compound  symmetry  system  theory  remark  result
anatase (titania)  -  Vac_O-mediated C_O diffusion, path: the lowest for long-range travel along one line, charge 0  r2SCAN meta-GGA  a rival form or path lies close; not checked against measurements  ΔVm (> 0 if the migration barrier rises under compression) 1.2 Å3; strain derivative of the migration barrier for biaxial strain in the (001) plane (tensile positive) -33 meV/%; min. dE_m/dε over orientations (uniaxial stress ∥ [100], tensile ε > 0) -63 meV/%; upper limit over orientations of the slope of hopping barrier versus tensile strain, uniaxial loading along [100] 36 meV/%
Rh2Si (102)  Pnma, No. 62  outer planes as cut: Si/Rh/Rh/Rh at depths of 0.0/0.2/0.7/1.1 Å, axes: 5.5 × 3.9 × 7.4 Å  RPBE//rev-vdW-DF2  not checked against measurements  work function 4.7 eV
gaseous [AlBr3]2  -  name: aluminium tribromide dimer  r2SCAN-D4//ωB97X-D3(BJ)  not checked against measurements  EA_vert 0.22 eV; electron affinity (adiabatic, anion rearranged) 2.08 eV; vertical detachment energy of the rearranged negative ion 4.53 eV
4H-silicon carbide  -  tungsten in an interstitial position, net spin 1 μB at charge +3 and 0 μB at charge +2  HSE06 hybrid DFT  -  trap level Et − Ev (+3/+2) 0.60 eV; trap depth Ec − Et (+3/+2) 2.54 eV
substitutional Sn (Ni site) at the (110) twin boundary of NiSi in the MnP structure  -  1.47 solute atoms per nm²  r2SCAN + Landauer transport  this method missed its lab check on pure metals' clean boundaries; may not be converged  excess specific resistance relative to the clean boundary 0.040 fΩ m²; resistance-area product 1.21 fΩ m²; ⟨R⟩, average electron reflection probability 42.3 %; area-normalised Landauer conductance, G/A 0.3495 ×10¹⁵ S/m²
ScSi (scandium monosilicide)  Cmcm, No. 63  vacancies created by randomly removing Si atoms, 6.2 per 100 lattice sites, or 12% of the Si sites  DFT (PBEsol)  -  minimum Si–Si nearest-neighbor distance 2.38 Å; minimum interatomic distance r_min for Si-Sc pairs 2.67 Å; minimum Sc–Sc nearest-neighbor distance 3.22 Å
amorphous InGaO_x (In/Ga = 3/1)  -  In atom (bonded to 6 O at 2.17 to 2.34 Å), defect-free, quenched sample 2  LAK on r2SCAN geometries  such values missed their lab check, which had only other elements; a learned potential made the glass  nuclear quadrupole interaction constant C_Q(¹¹⁵In) -64 MHz
BN (boron nitride)  F-43m, No. 216  tantalum-for-boron substitution, neutral, 2 unpaired electrons, 1e20 defects/cm³  HSE06 (partly with r2SCAN force constants) + T-matrix and Boltzmann transport  the same calculation in r2SCAN missed its lab check; leaves out scattering by the defect's spin or reorientation; the force constants are rough  κ_lat at 300 K with boundary scattering (L = 20 nm) 56.3 W m-1 K-1; κ_lat at 300 K with boundary scattering (L = 100 nm) 136 W m-1 K-1; κ_lat at 300 K with boundary scattering (L = 1000 nm) 234 W m-1 K-1
methanol adsorbed on clean In0.5Ga0.5As(110)  -  coverage 0.69 per nm², intact  ωB97M-V//r2SCAN+rVV10  the same calculation in r2SCAN+rVV10 missed its lab check; the alloy is an ordered stand-in  adsorption energy, negative when adsorption is favourable -1.02 eV
B2IrMo2  Pnnm, No. 58  r2SCAN structure, axes c < a < b  HSE06 hybrid DFT  -  ballistic conductance per unit area across the (001) plane 0.425 ×10¹⁵ S/m²; ballistic conductance per unit area across the (100) plane 0.401 ×10¹⁵ S/m²; ballistic conductance per unit area across the (010) plane 0.566 ×10¹⁵ S/m²; ballistic conductance per unit area across the (110) plane 0.496 ×10¹⁵ S/m²; ballistic conductance per unit area across the (101) plane 0.425 ×10¹⁵ S/m²; ballistic conductance per unit area across the (011) plane 0.451 ×10¹⁵ S/m²
the gas-phase dissociative ionization e⁻ + CuH(hfac) → Cu(hfac) + H⁺ + 2 e⁻  -  hfac: hexafluoroacetylacetonato  PBE0-D3(BJ)//ωB97X-D3(BJ)  not checked against measurements  thermochemical threshold Eth(0 K) 15.42 eV
wurtzite gallium(III) nitride  -  tin-for-gallium substitution complexed with a nitrogen vacancy defect, net spin 0 μB at charge +2 and 1 μB at charge +1  r2SCAN + one-dimensional multiphonon theory with HSE06 coupling  other routes probably dominate; such values missed their lab check badly, and real capture can be far faster  hole-capture cross section of the +1 charge state at 300 K, direct multiphonon process 5.9e-23 cm²
bare Ru(0001) surface  -  reaction Hf(NMe2)4 → C8H23HfN4* + H* (by C-H scission; Hf(NMe2)4 = tetrakis(dimethylamido)hafnium) at a full inhibitor layer of diethyl sulfide (bound by Et2S → C2H5S* + C2H5*; 2.5 per nm²), 1.57 nm² cell, gas at 10 Pa  transition-state theory on rev-vdW-DF2//r2SCAN+rVV10  not checked against measurements; the inhibitors move aside, over an unknown barrier; with estimated vibrations  activation energy for reaction out of the adsorbed state from the Arrhenius equation at 250 °C 1.06 eV; log10 of the rate constant from the adsorbed state in s⁻¹ at 250 °C -1.6; log10 of the reverse rate constant in s⁻¹ at 250 °C 7.3; log10 of the reactive sticking probability at 250 °C -14.7
reaction Rh(CH3CH(CH2)CH3)F2* → Rh(CH3CH(CH2)CH3)F* + F* on Al/Rh-terminated RhAl(110)  -  -  harmonic transition-state theory on RPBE//rev-vdW-DF2  further bonds break past the saddle  base-10 logarithm of the forward reaction rate constant in s⁻¹ at 200 °C 7.9; base-10 logarithm of the forward reaction rate constant in s⁻¹ at 300 °C 8.8; base-10 logarithm of the forward reaction rate constant in s⁻¹ at 400 °C 9.4; log10 of the backward rate constant in site⁻¹ s⁻¹ at 300 °C and unit coverages 7.4
gaseous GaMe2(dmae)  -  name: (2-dimethylaminoethoxo)dimethylgallium  ωB97M-V without VV10//ωB97X-D3(BJ)  -  μ_tot 4.80 D
amorphous SiBCN with 8% H (modelled as Si28B24N54C8H10)  -  one CO molecule, at one cell's bottleneck, in a ring of 3 Si, 4 B, 1 C and 6 N atoms, centred 1.56 Å from the nearest atom of the undisturbed glass, closest contact O to H 1.86 Å  transition-state theory on r2SCAN+rVV10  not checked against measurements; the glass is a bond-switching model; for the intact gas, which may also react with the glass; uncertain by an order of magnitude or more; a real film may be far more permeable  log10 permeability coefficient (mol m⁻¹ s⁻¹ Pa⁻¹) for that cell at 200 °C, dilute gas -34.4; log10 permeability coefficient (mol m⁻¹ s⁻¹ Pa⁻¹) for that cell at 400 °C, dilute gas -28.9
hydrogen-terminated Si0.5Ge0.5(100) (2×1 reconstruction, one hydrogen atom at each end of every dimer)  -  band of the bend of GeH bonded to Ge and two Si (2 modes per cell) at the reacting site before the step Si-H* + HfCl4 → Si-HfCl3* + HCl, 1.2 nm² cell  r2SCAN+rVV10  one random arrangement of the alloy  ω_harm (intensity-weighted mean) 561 1/cm; ν̃_harm with H replaced by ²H 400 1/cm
oxygen vacancy in amorphous indium–gallium–zinc oxide (In:Ga:Zn atomic ratio 4:2:3)  -  168-atom sample no. 3, Fermi level at the conduction band minimum, against ½O2  DD-PBE0  a learned potential made the glass; not checked against measurements; corrected for the glass's own relaxation  formation energy at the most stable site in charge state +2 2.39 eV
the gas-phase dissociative electron attachment e⁻ + Ta(NEt)I3 → Ta(NEt)I2 + I⁻  -  -  B2GP-PLYP-D3(BJ)//ωB97X-D3(BJ)  not checked against measurements  thermochemical threshold Eth(0 K) 0.85 eV
α-aluminum oxide  -  migration of the fluorine interstitial, path: the lowest for long-range travel, charge -1  r2SCAN meta-GGA  not checked against measurements  Em(ΔV/V0 = -1.5%, hydrostatic strain) 2.465 eV; Em(ΔV/V0 = +1.5%, hydrostatic strain) 2.313 eV; activation energy for migration under -2% biaxial strain in the (001) plane 2.490 eV; activation energy for migration under +2% biaxial strain in the (001) plane 2.314 eV; activation energy for migration in the most favorable orientation, uniaxially stressed along [100] to -1% strain 2.402 eV; activation energy for migration in the most favorable orientation, uniaxially stressed along [100] to +1% strain 2.374 eV
near-interfacial oxygen vacancy in the Al2O3/Al0.25Ga0.75N(0001) system  -  0.8 Å into the amorphous Al2O3 from interface 1, the Ga face, (0001), of Al0.25Ga0.75N against Al2O3, at a site bonded to 2 Al + 1 Ga  HSE06 hybrid DFT  one site in one model; a metastable level; a nearby site is lower; a lower state of another sort isn't counted; a lower structure may be missing; this method missed its lab check  thermodynamic charge transition level ε(+2/+1) referenced to the Al0.25Ga0.75N valence band maximum 2.42 eV; depth of the (+2/+1) level below the Al0.25Ga0.75N conduction band minimum 1.29 eV; (+2/+1) charge transition level above the a-Al2O3 VBM 2.71 eV; conduction band minimum of amorphous Al2O3 minus the (+2/+1) charge transition level 2.73 eV
reaction Ni(iPr-dad)* → Ni(CH3CH(CH3)NCHCNCH(CH3)CH3)* + H* on Si-terminated NiSi2(111)  -  iPr-dad: 1,4-diisopropyl-1,4-diazabutadiene  rev-vdW-DF2  this method puts whole depositions too far uphill  reaction energy with each species adsorbed separately 0.43 eV
aqueous-phase silicon–nitrogen bond scission by two HF in silicon nitride modeled as the Si(NHSiH3)3-NH2 cluster  -  3 further explicit waters, etchant at 1 mol/L, its parts already together, associative path  ωB97M-V/SMD//B3LYP-D4  this method missed its lab check  free energy of the pre-reaction complex with respect to the isolated reactants at 25 °C -11.7 kJ/mol; activation free energy from the separated reactants to the first transition state (Si–F bond formation) at 25 °C 14.1 kJ/mol; ΔG(separated reactants → intermediate adduct) at 25 °C -36.5 kJ/mol; relative free energy of TS2 at 25 °C (Si-N cleavage, separated reactants taken as zero) -20.6 kJ/mol; product-complex free energy at 25 °C, referenced to the free reactants -94.4 kJ/mol
Cu (copper)  Fm-3m, No. 225  isolated 0.83 nm thick (111) slab, 4 atomic layers  RPBE on rescaled r2SCAN geometries  not checked against measurements  formation energy per atom relative to the parent bulk crystal at 0 K 0.199 eV per atom; (E − E_bulk)/A at 0 K (A the nominal surface area) 1.09 J/m²
beta-Ga2O3  C2/m  interstitial O next to interstitial O, in its lowest form at each charge  HSE06 hybrid DFT  not checked against measurements  trap level Et − Ev (+2/0) 1.35 eV; rate of change with pressure of ET − EV for the (+2/0) level 7 meV/GPa; pressure derivative of the (+2/0) level depth below the conduction-band minimum 39 meV/GPa
4H-SiC:P (P63mc, [P] = 1.0×10²¹ cm⁻³, 2.08% of C sites)  -  periodic array of neutral dopants, site beside 4 Si (hexagonal), at the undoped r2SCAN lattice, site symmetry 3m, no spin-orbit coupling  r2SCAN meta-GGA  not checked against measurements; another form is close in energy, and other methods may prefer it  Fermi level relative to the conduction band minimum in the rigid-band model of the undoped host with the same number of electrons 0.331 eV; DOS at the Fermi level in the rigid-band approximation (undoped host, same electron density) 6.6e+21 per eV per cm³
Ir  Fm-3m  C-O pair (interstitial C and O off-centre on a vacant Ir site), 108-site supercell, 2.68 Å apart, sharing no host neighbours, C beside 5 Ir, O beside 3 Ir  r2SCAN meta-GGA  -  change in relaxation volume upon pair formation -1.2 Å3; greatest distance moved by a host atom 0.12 Å; C Bader charge -0.52 e; shortest C-Ir interatomic distance 2.00 Å; O Bader charge -0.80 e; shortest O-Ir interatomic distance 2.00 Å
hydroxylated monoclinic HfO2(-111), with 2.3 terminal OH and 2.3 bridging OH per nm², after adsorbing 1.5 HCl per nm²  -  1.31 nm² cell  r2SCAN+rVV10  from a provisional projection  pre-modification mean ICOHP of the back bonds to O that survive, at surface Hf that becomes bonded to 1 added Cl -4.50 eV; avg. ICOHP (Hf–O back bonds, intact), after modification, surface Hf bound to 1 added Cl -4.36 eV
amorphous In-Ga-Zn-O (In:Ga:Zn = 5:1:6)  -  O atom (bonded to 2 In and 1 Zn; 3.57 Å from the defect) at an O vacancy (charge 0; the missing O was bonded to 1 In, 1 Ga and 2 Zn; nearest metals Ga at 1.7 Å, In at 1.8 Å, Zn at 1.9 Å, Zn at 2.8 Å and Zn at 2.9 Å)  HSE06 on r2SCAN geometries  such values missed their lab check; a learned potential made the glass  ¹⁷O C_Q 5.07 MHz
acidic Ge–O hydrolysis (cluster: GeH2(SiH3)-OH, model for: SiGe, etchant: aq. H3O⁺)  -  3 further explicit waters, etchant at 1 mol/L, associative path  ωB97M-V/C-PCM//B3LYP-D4  this method missed its lab check  ΔG‡(25 °C, largest rise from reactants or any earlier minimum) 32.3 kJ/mol; base-10 logarithm of the per-bond Eyring rate in s⁻¹ at 25 °C and an etchant concentration of 1 mol L⁻¹ 7.1
initially bare Al(100), after adsorbing 9.4 H per nm²  -  1.27 nm² cell  r2SCAN+rVV10  from a provisional projection  ⟨ICOHP⟩ of H–Al bonds, added H bound to 2 Al -3.19 eV; mean ICOBI per H–Al bond, added H with 2 Al neighbors 0.40
clean (100) surface of silicon with p(2×2) ordering of buckled dimers  -  C atom (in C4H13N2Si; bonded to 3 H and N; C-N 1.45 Å) of reacted SiH(NMe2)3 (split into C4H13N2Si (on Si) and C2H6N (on Si)), coverage 0.85 per nm²  HSE06 ΔSCF on r2SCAN+rVV10 geometries  not checked against measurements; other products may be lower  shift in carbon 1s binding energy from that of carbon bonded to 3 H and N in tris(dimethylamino)silane vapour -0.21 eV